First-principles data

hybrid DFT (HSE06) predicts that substitutional F on the O site next to substitutional N on the O site in cassiterite (SnO<sub>2</sub>) (charge +1, spin 1/2, about C2v symmetry, nucleus: F with 3 Sn at 2.16 to 2.24 Å, part of the defect, 2.66 Å from the atom with the most spin) has a Voronoi spin population of the atom of -0.003 electrons and an atomic p spin population ρ<sub>p</sub> (PAW sphere) of -0.002 electrons.
r2SCAN on HSE06 geometries predicts that substitutional Os on the Zr site in monoclinic ZrO<sub>2</sub> (No. 14) (charge -3, spin 1/2, about C1 symmetry, nucleus: Zr with 7 O at 2.10 to 2.25 Å, 2.9 Å from the atom with the most spin) (remark: this charge is never the stable one) has a Voronoi spin population of the atom of -0.030 electrons.
r2SCAN on HSE06 geometries predicts that substitutional Ca on the Al site in alpha-Al<sub>2</sub>O<sub>3</sub> (No. 167) (charge 0, spin 1/2, about C1 symmetry, nucleus: Al with 6 O at 1.84 to 2.00 Å, 1.87 Å from the atom with the most spin) has a Voronoi spin population of the atom of -0.003 electrons.
r2SCAN on HSE06 geometries gives interstitial Mn in zinc-blende SiGe (F-43m) (an ordered alloy, charge +2, spin 5/2, about Td symmetry, nucleus: Si with 4 Ge at 2.40 Å, 6.07 Å from the atom with the most spin, mean of 12 alike) a Voronoi spin population of the atom of 0.007 electrons.
hybrid DFT (HSE06) predicts that substitutional N on the C site next to substitutional Ti on the Si site in 4H-SiC (4H polytype, charge 0, spin 1/2, on the hexagonal site of C and the quasi-cubic site of Si, about Cs symmetry, nucleus: Si with 4 C at 1.85 to 1.91 Å, 3.22 Å from the atom with the most spin) has a Voronoi spin population of the atom of 0.012 electrons, a spin-up minus spin-down s occupation in the atom's PAW sphere of 0.004 electrons, an atomic p spin population ρ<sub>p</sub> (PAW sphere) of 0.004 electrons and a d-projected spin magnetization within the atom's PAW sphere of 0.001 electrons.
DD-PBE0 on HSE06 geometries gives C on O's site next to Ca on Hf's site in monoclinic HfO2 (P21/c) (charge 0, spin 1, on the O site with 3 Hf at a mean 2.08 Å, about C1 symmetry, nucleus: Hf with 6 O at 2.02 to 2.28 Å and 1 C at 2.51 Å, 2.51 Å from the atom with the most spin) a Voronoi spin population of the atom of 0.080 electrons.
hybrid DFT (HSE06) gives substitutional Y on the La site next to substitutional Zr on the La site in hexagonal La<sub>2</sub>O<sub>3</sub> (No. 164) (charge 0, spin 1/2, about Cs symmetry, nucleus: La with 7 O at 2.38 to 2.68 Å, 4.0 Å from the atom with the most spin, mean of 2 alike) (remark: this charge is never the stable one) a Voronoi spin population of the atom of 0.005 electrons, a d-projected spin magnetization within the atom's PAW sphere of 0.003 electrons and a f-electron spin density integrated over the atomic PAW sphere of 0.001 electrons.
r2SCAN on HSE06 geometries predicts that substitutional Cr on the Hf site in HfZrO<sub>4</sub> (No. 7) (polar orthorhombic phase, Hf and Zr in alternate (001) planes, charge +1, spin 1/2, about C1 symmetry, nucleus: Zr with 7 O at 2.03 to 2.30 Å, 3.33 Å from the atom with the most spin) (remark: may be spin-contaminated) has a Voronoi spin population of the atom of 0.006 electrons.
hybrid DFT (HSE06) predicts that a substitutional Co dopant in Ge (at the measured lattice, charge -2, spin 3/2, about Td symmetry, nucleus: Ge with 4 Ge at 2.44 to 2.46 Å, 10.11 Å from the atom with the most spin, mean of 12 alike) has a Voronoi spin population of the atom of 0.004 electrons and an atomic p spin population ρ<sub>p</sub> (PAW sphere) of 0.002 electrons.
r2SCAN on HSE06 geometries predicts that Al on C's site next to Be on C's site in C (Fd-3m) (charge +1, spin 1, about C3v symmetry, nucleus: C with 4 C at 1.52 to 1.55 Å, 1.52 Å from the atom with the most spin, mean of 6 alike) has a Voronoi spin population of the atom of 0.019 electrons.
hybrid DFT (HSE06) predicts that substitutional Rh on the Zn site in ZnO (charge +2, spin 1/2, about Cs symmetry, nucleus: Rh with 5 O at 1.89 to 2.05 Å, part of the defect and with the most spin) has a Voronoi spin population of the atom of 0.630 electrons, an atomic p spin population ρ<sub>p</sub> (PAW sphere) of 0.019 electrons, a d-projected spin magnetization within the atom's PAW sphere of 0.592 electrons and a f-electron spin density integrated over the atomic PAW sphere of 0.001 electrons.
r2SCAN on HSE06 geometries gives substitutional Sn on the Si site next to a Li interstitial in alpha-quartz SiO<sub>2</sub> (No. 154) (charge 0, spin 1/2, about C1 symmetry, nucleus: Si with 4 O at 1.59 to 1.62 Å, 3.22 Å from the atom with the most spin) a Voronoi spin population of the atom of 0.004 electrons.
PBEsol on HSE06 geometries gives substitutional Cr on the Si site in sinoite (Si<sub>2</sub>N<sub>2</sub>O) (charge +1, spin 1/2, about C1 symmetry, nucleus: Si with 1 O at 1.61 Å and 3 N at 1.71 to 1.77 Å, 3.02 Å from the atom with the most spin) a Voronoi spin population of the atom of 0.010 electrons.
r2SCAN on HSE06 geometries gives a Ga-on-As antisite defect next to a vacancy on the As sublattice in GaAs (charge +2, spin 1/2, about Cs symmetry, nucleus: Ga with 4 Ga at 2.35 to 2.46 Å, part of the defect and with the most spin) (remark: probably depends on the cell's size) a Voronoi spin population of the atom of 0.204 electrons.
r2SCAN on HSE06 geometries gives substitutional Fe on the Y site in cubic Y<sub>2</sub>O<sub>3</sub> (charge +1, spin 2, on the Y site with 6 O at a mean 2.28 Å, about Ci symmetry, nucleus: Y with 6 O at 2.23 to 2.33 Å, 4.01 Å from the atom with the most spin, mean of 2 alike) a Voronoi spin population of the atom of 0.003 electrons.
PBEsol on HSE06 geometries predicts that an Ir interstitial in β-Si<sub>3</sub>N<sub>4</sub> (charge 0, spin 1/2, about C1 symmetry, nucleus: Si with 4 N at 1.74 to 1.82 Å and 1 Ir at 2.34 Å, 2.34 Å from the atom with the most spin) has a Voronoi spin population of the atom of -0.001 electrons.
r2SCAN on HSE06 geometries gives substitutional Y on the Ti site next to a H interstitial in anatase (TiO<sub>2</sub>) (charge +1, spin 1/2, about Cs symmetry, nucleus: Y with 6 O at 2.14 to 2.34 Å, part of the defect, 2.34 Å from the atom with the most spin) (remark: a lower, rearranged state exists) a Voronoi spin population of the atom of -0.002 electrons.
r2SCAN on HSE06 geometries predicts that substitutional P on the Si site next to a vacancy on the Zr sublattice in zircon (ZrSiO<sub>4</sub>) (charge 0, spin 1/2, about C1 symmetry, nucleus: Si with 4 O at 1.60 to 1.70 Å, 1.7 Å from the atom with the most spin) (remark: this charge is never the stable one) has a Voronoi spin population of the atom of -0.009 electrons.
DD-PBE0 on HSE06 geometries predicts that a Pt interstitial in GaN (charge +1, spin 1/2, about C1 symmetry, nucleus: Pt with 3 N at 1.95 to 2.45 Å and 5 Ga at 2.23 to 2.67 Å, part of the defect and with the most spin) has a Voronoi spin population of the atom of 0.336 electrons.
PBEsol on HSE06 geometries predicts that S on N's site next to Zn on Al's site in wurtzite AlN (P63mc) (charge +1, spin 1/2, about Cs symmetry, nucleus: Zn with 3 N at 1.91 to 2.14 Å and 1 S at 2.23 Å, part of the defect, 2.14 Å from the atom with the most spin) has a Voronoi spin population of the atom of 0.054 electrons.
PBEsol on HSE06 geometries predicts that substitutional Cr on the Ga site in GaP (charge 0, spin 3/2, about C3v symmetry, nucleus: P with 4 Ga at 2.35 to 2.36 Å, 5.9 Å from the atom with the most spin, mean of 3 alike) has a Voronoi spin population of the atom of 0.006 electrons.